Formula	Space group	Method	Remark	E_form [eV atom⁻¹]
Sr2Fe4GeP3	Amm2	r²SCAN+rVV10	doubtful: it includes the strain energy of another functional's geometry	-0.58
Mg4P2ClI	#166	GGA-PBEsol	-	-0.94
ZrCoO3	#148	rMS-RPBEl	doubtful: it includes the strain energy of another functional's geometry	-2.20
LiPd2Sb	Fm-3m	mBEEF	-	-0.76
Ir2Nb	#12	MACE-MPA-0 (machine-learned potential)	-	-0.43
Rh6Hf7	#166	r²SCAN	-	-0.75
AgRh3Ir2	#156	GGA-PBEsol	-	0.12
TaMg3O4	#65	r²SCAN	-	-2.39